Simulation summary

crystal & space group & case & functional & surface energy σ [J m⁻²] \\
\hline
cubic Pb13Ir4Sr3 & Pm-3n & (100) face & DFT-r2SCAN & 0.62 \\